Simulation summary

r2SCAN gives Ga8Rh3Tb3 [Immm] a volume of 18 Å³/atom.

r2SCAN + spin-orbit coupling predicts that TlI3O9 [R-3] has a valence spin splitting of 0.00 meV, a valence spin splitting coefficient α of 0.00 eV Å, a conduction spin splitting of 0.00 meV and a conduction spin splitting coefficient α of 0.00 eV Å.

r2SCAN + spin-orbit coupling predicts that K3NaS2O6 [P-3m1] has a valence spin splitting of 0.00 meV, a valence spin splitting coefficient α of 0.00 eV Å, a conduction spin splitting of 0.00 meV and a conduction spin splitting coefficient α of 0.00 eV Å.

r2SCAN gives CaAl2O7B2 [R32] an electron mass (in the ab plane) of 0.58 m_e and an electron mass (along c) of 0.50 m_e.